{"formula": "GeSiO4", "sg": "Pmn21", "case": "(100) surface, 5.5 Å film", "xc": "PBE0@PBE", "electron affinity [eV]": 4.06}
{"formula": "NbMoV8Si6", "sg": "I-42m", "xc": "LDA", "mean density of states in a window of roughly ±0.4 eV centred on E_F [states/eV per atom]": 0.716, "mixing energy relative to NbV4Si3 and MoV4Si3 in the I4/mcm structure [meV per atom]": -1.920}
{"formula": "W6C5", "sg": "C2/m", "case": "(110) surface, 8.7 Å film", "xc": "GGA-PBEsol", "electron work function [eV]": 4.45}
{"formula": "LiMgOs2O6", "sg": "R32", "xc": "AM05", "mean density of states in a window of roughly ±0.4 eV centred on E_F [states/eV per atom]": 0.519}
{"formula": "(11-20) GaAlNAs surface", "sg": "P3m1", "case": "3.6-Å-thick slab", "xc": "GGA-PBEsol", "electron affinity [eV]": 3.26}
{"formula": "GeSi3C3Sn", "sg": "P3m1", "xc": "PET-OMat-S (machine-learned potential)", "polycrystalline shear modulus in the Voigt-Reuss-Hill approximation [GPa]": 78.80, "E_Hill [GPa]": 196.7, "second-order elastic constant C11 [GPa]": 218.9, "second-order elastic constant C12 [GPa]": 69.94, "second-order elastic constant C13 [GPa]": 77.14, "second-order elastic constant C33 [GPa]": 298.6}
{"formula": "Zn3Cd2S3Se2", "sg": "Cm", "xc": "PBE+D3", "remark": "doubtful: it includes the strain energy of another functional's geometry", "mixing energy relative to Cd5S3Se2 and Zn5S3Se2 in the Cm structure [meV per atom]": 7.928}
{"formula": "BiRuO3", "sg": "R3c", "case": "Bi-site Pb (Pb_Bi), 1/6 substitution", "xc": "r²SCAN", "cell parameter a [angstrom]": 5.711, "cell length c [angstrom]": 13.04, "average of the 6 shortest interatomic distances from the doping site [angstrom]": 2.569, "per-atom volume change ΔV/V_0 [%]": 1.186}
{"formula": "rock-salt YSb", "sg": "Fm-3m", "case": "Si substituting for Sb, 1 in 16", "xc": "GGA-PBEsol", "energy of substitution [eV]": 1.32}
{"formula": "wolframite-type ScTaO4", "sg": "P2/c", "case": "(001) surface, 7.6 Å film", "xc": "GGA-PBEsol", "surface energy γ [J m⁻²]": 1.62}
{"formula": "Cs3La2LuS6", "sg": "C2/m", "xc": "GGA-PBEsol", "hole effective mass (harmonic mean over directions) [mₑ]": 0.683, "polycrystalline shear modulus in the Voigt-Reuss-Hill approximation [GPa]": 23.37, "E_Hill [GPa]": 59.19, "highest Γ-point phonon frequency of the simulation cell [cm⁻¹]": 252.2, "mixing energy relative to CsLuS2 and CsLaS2 in the R-3m structure [meV per atom]": 10.76, "Poisson's ratio (Hill)": 0.266}
{"formula": "chalcopyrite silver gallium telluride", "case": "Ga-site Al (Al_Ga), 1/8 substitution", "xc": "r²SCAN", "energy of substitution [eV]": -0.38}
{"formula": "(010) PbSi2Ge3 surface", "sg": "Imm2", "case": "6.1-Å-thick slab", "xc": "AM05", "electron work function [eV]": 5.22}
{"formula": "HfZrTaSe6", "case": "Se-site Bi (Bi_Se) (next to 2 Ta and 1 Zr) in a sheet, 1/18 substitution", "xc": "r²SCAN", "mean density of states in a window of roughly ±0.4 eV centred on E_F [states/eV per atom]": 0.299}
{"formula": "WMoSe3Te", "sg": "Pmn21", "case": "two-dimensional crystal, 2L", "xc": "optB88-vdW", "remark": "doubtful", "ionisation energy [eV]": 5.46}
{"formula": "GaAl2AsSb2", "sg": "P3m1", "xc": "GGA-PBE", "min. optical phonon freq. at Γ (imag. as negative) [cm⁻¹]": 45.08}
{"formula": "Hf3Rh3SiGe2", "sg": "P-6", "xc": "r²SCAN", "remark": "doubtful: the cell and its end members may not have kept one structure", "mixing energy relative to HfRhGe and HfRhSi in the P-62m structure [meV per atom]": -1.266}
{"formula": "NbCd3", "sg": "Pm-3m", "case": "(111) surface, 7.3 Å film", "xc": "r²SCAN", "mean density of states in a window of roughly ±0.2 eV centred on E_F [states/eV per atom]": 1.179}
{"formula": "LaSc4InN6", "sg": "C2/m", "xc": "GGA-PBEsol", "V/N [Å³/atom]": 12.6}
{"formula": "ordered Sb2S1.5Te1.5", "sg": "P21/m", "xc": "MACE-MPA-0+D3(BJ) (machine-learned potential)", "elastic Debye temperature θ_D [K]": 119.9}
{"formula": "ordered Sc0.5In0.5N", "sg": "C2/m", "xc": "LDA", "V/N [Å³/atom]": 11.6}
{"formula": "(11-20) ordered Mg0.25Zn0.75O surface", "sg": "P3m1", "case": "6.5-Å-thick slab", "xc": "GGA-PBEsol", "surface energy γ [J m⁻²]": 1.14}
{"formula": "Sr2Ag2AsPb", "sg": "P-6m2", "xc": "MACE-MPA-0 (machine-learned potential)", "formation energy [eV atom⁻¹]": -0.53}
{"formula": "(11-20) ordered Si0.5Ge0.25Sn0.25 surface", "sg": "P3m1", "case": "4.1 Å layer with hydrogen surface passivation", "xc": "GGA-PBE", "ionisation energy [eV]": 5.46}